Sr4MoWCr2O12 (I4/mmm) | LDA (remark: not the ground state) | electronic density of states near the Fermi level (within about 0.4 eV) 0.328 states/eV per atom | spin polarisation near the Fermi level 28.12 % | maximum site-projected spin moment 2.083 μ_B
YCBr, sheet | PBEsol | electronic density of states near the Fermi level (within about 0.4 eV) 0.236 states/eV per atom